Simulation summary

At the MACE-MPA-0 (machine-learned potential) level, Mg2ZnCd5O8 [Cm] shows a shear sound speed (polycrystalline) of 2.179 km s⁻¹ and a Debye temperature from elastic constants of 296.4 K.

According to vdW-DF2, a 2D sheet of NbMoSe4 [Pmmn] (1 layer) has a workfunction of 5.83 eV.

According to PBE, the Vac_{In}^{0} defect in InGaZnO4 [R3m] (28-atom cell) has a total spin magnetic moment of the cell of 3 μ_B and a largest atomic spin magnetic moment of 0.305 μ_B.

At the PBEsol level, bcc In shows a near-Fermi-level density of states (DOS, window half-width ≈ 0.2 eV) of 0.471 states/eV per atom and an average vF of 14.63 10⁵ m/s.